HfZrV$_{2}$Re$_{2}$ (Pmma), 2 + 2 superlattice | DFT-LDA | density of electronic states g(E) within roughly 0.4 eV on either side of the Fermi level 0.651 states/eV per atom
VGeSi (F222) | r2SCAN meta-GGA | density of electronic states g(E) within roughly 0.4 eV on either side of the Fermi level 0.493 states/eV per atom
HfTiCO (R3m) | DFT (PBEsol) | density of electronic states g(E) within roughly 0.4 eV on either side of the Fermi level 0.363 states/eV per atom
Hf$_{3}$Zr$_{3}$C$_{2}$N$_{2}$ (Pm), 1 + 1 superlattice | DFT (PBEsol) | density of electronic states g(E) within roughly 0.4 eV on either side of the Fermi level 0.499 states/eV per atom
FeCo2 (P-6m2) | WC | density of electronic states g(E) within roughly 0.4 eV on either side of the Fermi level 1.306 states/eV per atom | spin polarization around the Fermi energy -39.04 % | maximum site-projected spin moment 2.325 μ_B
W2CrMoN4 (P-3m1), 1 + 1 superlattice | DFT (PBE) (remark: doubtful) | density of electronic states g(E) within roughly 0.4 eV on either side of the Fermi level 0.479 states/eV per atom
SnPbGe$_{2}$P$_{2}$As$_{2}$ (Cm), 2 + 2 superlattice | DFT (PBEsol) | density of electronic states g(E) within roughly 0.4 eV on either side of the Fermi level 0.334 states/eV per atom
Li2MgAg (Pmmm), 3 + 3 superlattice | DFT (PBE) (remark: doubtful: the k-mesh, or the interpolation on it, may be too coarse) | density of electronic states g(E) within roughly 0.4 eV on either side of the Fermi level 0.325 states/eV per atom
PtNiSi$_{2}$ (Pmn2$_{1}$) | DFT-LDA | density of electronic states g(E) within roughly 0.4 eV on either side of the Fermi level 0.271 states/eV per atom
GaSbAl$_{2}$N$_{2}$As$_{2}$ (P3m1), 1 + 1 superlattice | DFT (PBE) | density of electronic states g(E) within roughly 0.4 eV on either side of the Fermi level 0.141 states/eV per atom
PtNiSi (F-43m) | WC | density of electronic states g(E) within roughly 0.4 eV on either side of the Fermi level 0.465 states/eV per atom
MnP-type PdGe (Pnma) | rVV10 | density of electronic states g(E) within roughly 0.4 eV on either side of the Fermi level 0.283 states/eV per atom
TaNb$_{5}$C$_{3}$N$_{3}$ (P31m), 1 + 1 superlattice | DFT (PBE) | density of electronic states g(E) within roughly 0.4 eV on either side of the Fermi level 0.401 states/eV per atom
YScIn (P3m1), 2 + 2 superlattice | LAK (remark: doubtful) | density of electronic states g(E) within roughly 0.4 eV on either side of the Fermi level 0.976 states/eV per atom
In$_{2}$MnAlO$_{6}$ (P-6m2), 1 + 1 superlattice | r2SCAN meta-GGA | density of electronic states g(E) within roughly 0.4 eV on either side of the Fermi level 0.064 states/eV per atom | spin polarization around the Fermi energy 88.53 % | maximum site-projected spin moment 3.710 μ_B
FeCoPdNi (Pmmm) | PW91 | density of electronic states g(E) within roughly 0.4 eV on either side of the Fermi level 0.776 states/eV per atom | spin polarization around the Fermi energy -54.81 % | maximum site-projected spin moment 2.886 μ_B
Li$_{2}$HfV (Pmmm) | DFT (PBEsol) | density of electronic states g(E) within roughly 0.4 eV on either side of the Fermi level 0.810 states/eV per atom
FePdNiPt (P4/mmm), 1 + 1 superlattice | r2SCAN meta-GGA | density of electronic states g(E) within roughly 0.4 eV on either side of the Fermi level 0.592 states/eV per atom | spin polarization around the Fermi energy -47.28 % | maximum site-projected spin moment 3.540 μ_B
ordered Nb$_{3}$Al$_{0.5}$Ga$_{0.5}$ (Pm-3), 1 + 1 superlattice | BLYP | density of electronic states g(E) within roughly 0.4 eV on either side of the Fermi level 1.248 states/eV per atom
TiSnS$_{2}$Te$_{2}$ (P3m1) | PBE+D3(BJ) | density of electronic states g(E) within roughly 0.4 eV on either side of the Fermi level 0.462 states/eV per atom
CoNiSi$_{2}$Ge$_{2}$ (P4mm), 1 + 1 superlattice | DFT (PBE) | density of electronic states g(E) within roughly 0.4 eV on either side of the Fermi level 0.269 states/eV per atom
ZrSnSe2S2 (P2/m), 2 + 2 superlattice | r²SCAN+rVV10 | density of electronic states g(E) within roughly 0.4 eV on either side of the Fermi level 0.133 states/eV per atom
MnNiSeTe (P3m1) | AM05 | density of electronic states g(E) within roughly 0.4 eV on either side of the Fermi level 0.641 states/eV per atom | spin polarization around the Fermi energy 0.89 % | maximum site-projected spin moment 3.366 μ_B
HfTiTa$_{2}$Nb$_{2}$C$_{6}$ (P3m1), 1 + 1 superlattice | WC | density of electronic states g(E) within roughly 0.4 eV on either side of the Fermi level 0.306 states/eV per atom
AgGaO2 (P3m1) | DFT (PBE) (remark: doubtful) | density of electronic states g(E) within roughly 0.4 eV on either side of the Fermi level 0.172 states/eV per atom
PdCd$_{2}$Zn (Pmm2) | r2SCAN meta-GGA | density of electronic states g(E) within roughly 0.4 eV on either side of the Fermi level 0.305 states/eV per atom
omega-WB$_{2}$ | PW91 | density of electronic states g(E) within roughly 0.4 eV on either side of the Fermi level 0.267 states/eV per atom
ordered Hf$_{0.5}$Ti$_{0.5}$C (P4/mmm) | r²SCAN+rVV10 | density of electronic states g(E) within roughly 0.4 eV on either side of the Fermi level 0.136 states/eV per atom
SrNaInHg (P4/nmm), 1 + 1 superlattice | revPBE+D3(BJ) | density of electronic states g(E) within roughly 0.4 eV on either side of the Fermi level 0.630 states/eV per atom
PtNi$_{2}$Cu (P3m1) | rSCAN | density of electronic states g(E) within roughly 0.4 eV on either side of the Fermi level 1.003 states/eV per atom | spin polarization around the Fermi energy -66.15 % | maximum site-projected spin moment 0.813 μ_B
Pt$_{3}$Sb (I4/mmm) | rSCAN | density of electronic states g(E) within roughly 0.4 eV on either side of the Fermi level 0.269 states/eV per atom
FeCoB$_{2}$ (Pmn2$_{1}$) | DFT (PBE) | density of electronic states g(E) within roughly 0.4 eV on either side of the Fermi level 0.674 states/eV per atom | spin polarization around the Fermi energy -48.19 % | maximum site-projected spin moment 1.253 μ_B